Simulation summary

a-InGaZnO4 (cooling rate 270 K/ps), Ga atom (with a share of the trapped electrons; neighbours O at 1.85, 1.92 and 1.95 Å; nearest metal In at 2.62 Å; 2.16 Å from the defect) at an O vacancy holding one H (charge -1; as H on metal; the missing O was bonded to 1 In, 1 Ga and 2 Zn; nearest metals Zn at 1.8 Å, In at 2.0 Å, Ga at 2.2 Å, Zn at 2.3 Å and In at 3.4 Å) by HSE06 ΔSCF on r2SCAN geometries (remark: not checked against measurements; a learned potential made the glass; it may ionize in a larger cell; metals trap two of the electrons, and in HSE06 such forms are almost never as stable as charge +1; includes a lasting rearrangement of the glass; without the cell's charged background, about 0.2 eV higher per unit of positive charge) → core-level Ga 2p binding-energy shift (relative to its element's mean in the defect-free film) -0.67 eV